Calculated properties

[r²SCAN] MgAuSb (F-43m): imaginary dielectric function ε2 (interband only) at 3 eV = 20, imaginary dielectric function ε2 (interband only) at 5 eV = 7.4
[r²SCAN] monoclinic Au₂ZnSn₂ (P2₁/m, no. 11): imaginary dielectric function ε2 (interband only) at 3 eV = 9.8, imaginary dielectric function ε2 (interband only) at 5 eV = 4.1
[r²SCAN] tetragonal Zr₂NbIr₉ (P4/mmm, no. 123): imaginary dielectric function ε2 (interband only) at 0.5 eV = 43, imaginary dielectric function ε2 (interband only) at 0.75 eV = 28, imaginary dielectric function ε2 (interband only) at 1 eV = 31, imaginary dielectric function ε2 (interband only) at 1.25 eV = 43, imaginary dielectric function ε2 (interband only) at 1.5 eV = 25, imaginary dielectric function ε2 (interband only) at 2 eV = 22
[r²SCAN] HfIr3B4 (P63/m): imaginary dielectric function ε2 (interband only) at 0.5 eV = 19, imaginary dielectric function ε2 (interband only) at 0.75 eV = 25, imaginary dielectric function ε2 (interband only) at 1 eV = 18, imaginary dielectric function ε2 (interband only) at 1.25 eV = 18, imaginary dielectric function ε2 (interband only) at 1.5 eV = 16, imaginary dielectric function ε2 (interband only) at 2 eV = 19
[r²SCAN] Ba5Rh2Au (I4/mcm): imaginary dielectric function ε2 (interband only) at 0.5 eV = 51, imaginary dielectric function ε2 (interband only) at 0.75 eV = 26, imaginary dielectric function ε2 (interband only) at 1 eV = 24, imaginary dielectric function ε2 (interband only) at 1.25 eV = 19, imaginary dielectric function ε2 (interband only) at 1.5 eV = 21, imaginary dielectric function ε2 (interband only) at 2 eV = 16
[r²SCAN] Ca2Pt3In (R-3m): imaginary dielectric function ε2 (interband only) at 0.5 eV = 92, imaginary dielectric function ε2 (interband only) at 0.75 eV = 72, imaginary dielectric function ε2 (interband only) at 1 eV = 37, imaginary dielectric function ε2 (interband only) at 1.25 eV = 31, imaginary dielectric function ε2 (interband only) at 1.5 eV = 24, imaginary dielectric function ε2 (interband only) at 2 eV = 15
[r²SCAN] orthorhombic WFe₂B₄ (Immm, no. 71): imaginary dielectric function ε2 (interband only) at 3 eV = 16, imaginary dielectric function ε2 (interband only) at 5 eV = 10
[r²SCAN] tetragonal Zr₂Ni₂Cu (P4/mbm, no. 127): imaginary dielectric function ε2 (interband only) at 3 eV = 17, imaginary dielectric function ε2 (interband only) at 5 eV = 8.2
[r2SCAN+rVV10] tetragonal La₄ZrAs₅ (I4, no. 79): imaginary dielectric function ε2 (interband only) at 0.5 eV = 7.5, imaginary dielectric function ε2 (interband only) at 0.75 eV = 2.4, imaginary dielectric function ε2 (interband only) at 1 eV = 1.1, imaginary dielectric function ε2 (interband only) at 1.25 eV = 4.0, imaginary dielectric function ε2 (interband only) at 1.5 eV = 8.2, imaginary dielectric function ε2 (interband only) at 2 eV = 11
[r²SCAN] tetragonal LaNiRuSi₂ (I4̄m2, no. 119): imaginary dielectric function ε2 (interband only) at 3 eV = 10, imaginary dielectric function ε2 (interband only) at 5 eV = 7.6
[r²SCAN] In5Ga2Sn2 (C2/m): imaginary dielectric function ε2 (interband only) at 0.5 eV = 163, imaginary dielectric function ε2 (interband only) at 0.75 eV = 127, imaginary dielectric function ε2 (interband only) at 1 eV = 89, imaginary dielectric function ε2 (interband only) at 1.25 eV = 61, imaginary dielectric function ε2 (interband only) at 1.5 eV = 46, imaginary dielectric function ε2 (interband only) at 2 eV = 26
[r²SCAN] monoclinic Sc₂Pd₃Ga₂ (C2/m, no. 12): imaginary dielectric function ε2 (interband only) at 3 eV = 14, imaginary dielectric function ε2 (interband only) at 5 eV = 8.5
[r²SCAN] cubic CoMn₂S₄ (Fd3̄m, no. 227): imaginary dielectric function ε2 (interband only) at 0.5 eV = 23, imaginary dielectric function ε2 (interband only) at 0.75 eV = 15, imaginary dielectric function ε2 (interband only) at 1 eV = 25, imaginary dielectric function ε2 (interband only) at 1.25 eV = 10, imaginary dielectric function ε2 (interband only) at 1.5 eV = 7.2, imaginary dielectric function ε2 (interband only) at 2 eV = 6.0
[r²SCAN] tetragonal SrLa₂Zn₃ (P4/mmm, no. 123): imaginary dielectric function ε2 (interband only) at 0.5 eV = 76, imaginary dielectric function ε2 (interband only) at 0.75 eV = 45, imaginary dielectric function ε2 (interband only) at 1 eV = 39, imaginary dielectric function ε2 (interband only) at 1.25 eV = 29, imaginary dielectric function ε2 (interband only) at 1.5 eV = 23, imaginary dielectric function ε2 (interband only) at 2 eV = 18
[r²SCAN] monoclinic Mg₄PdSb (C2/c, no. 15): imaginary dielectric function ε2 (interband only) at 3 eV = 13, imaginary dielectric function ε2 (interband only) at 5 eV = 4.1
[r²SCAN] YNbRu2 (P4/mmm): imaginary dielectric function ε2 (interband only) at 0.5 eV = 53, imaginary dielectric function ε2 (interband only) at 0.75 eV = 41, imaginary dielectric function ε2 (interband only) at 1 eV = 28, imaginary dielectric function ε2 (interband only) at 1.25 eV = 25, imaginary dielectric function ε2 (interband only) at 1.5 eV = 25, imaginary dielectric function ε2 (interband only) at 2 eV = 28
[r²SCAN] monoclinic Cu₃SbS₂ (C2/m, no. 12): imaginary dielectric function ε2 (interband only) at 3 eV = 6.4, imaginary dielectric function ε2 (interband only) at 5 eV = 6.9
[r²SCAN] tetragonal SrLa₂Au (P4mm, no. 99): imaginary dielectric function ε2 (interband only) at 3 eV = 6.0, imaginary dielectric function ε2 (interband only) at 5 eV = 4.2
[r²SCAN] trigonal ScZr₃C₂S₂ (P3m1, no. 156): imaginary dielectric function ε2 (interband only) at 0.5 eV = 42, imaginary dielectric function ε2 (interband only) at 0.75 eV = 18, imaginary dielectric function ε2 (interband only) at 1 eV = 19, imaginary dielectric function ε2 (interband only) at 1.25 eV = 19, imaginary dielectric function ε2 (interband only) at 1.5 eV = 15, imaginary dielectric function ε2 (interband only) at 2 eV = 8.8
[r²SCAN] trigonal Hf₃C₂N (P3̄m1, no. 164): imaginary dielectric function ε2 (interband only) at 0.5 eV = 0.57, imaginary dielectric function ε2 (interband only) at 0.75 eV = 18, imaginary dielectric function ε2 (interband only) at 1 eV = 16, imaginary dielectric function ε2 (interband only) at 1.25 eV = 7.1, imaginary dielectric function ε2 (interband only) at 1.5 eV = 6.2, imaginary dielectric function ε2 (interband only) at 2 eV = 5.0
[r²SCAN] Zr5TaGe4 (P4/m): imaginary dielectric function ε2 (interband only) at 3 eV = 14, imaginary dielectric function ε2 (interband only) at 5 eV = 12
[r²SCAN] tetragonal Sc₃HfZn₂ (P4/mmm, no. 123): imaginary dielectric function ε2 (interband only) at 0.5 eV = 61, imaginary dielectric function ε2 (interband only) at 0.75 eV = 30, imaginary dielectric function ε2 (interband only) at 1 eV = 24, imaginary dielectric function ε2 (interband only) at 1.25 eV = 21, imaginary dielectric function ε2 (interband only) at 1.5 eV = 18, imaginary dielectric function ε2 (interband only) at 2 eV = 14
[r²SCAN] V6MnIn (Pm-3): imaginary dielectric function ε2 (interband only) at 0.5 eV = 98, imaginary dielectric function ε2 (interband only) at 0.75 eV = 81, imaginary dielectric function ε2 (interband only) at 1 eV = 62, imaginary dielectric function ε2 (interband only) at 1.25 eV = 45, imaginary dielectric function ε2 (interband only) at 1.5 eV = 46, imaginary dielectric function ε2 (interband only) at 2 eV = 26
[r²SCAN] LaSc2Cu2Ga2 (R-3m): imaginary dielectric function ε2 (interband only) at 3 eV = 11, imaginary dielectric function ε2 (interband only) at 5 eV = 8.6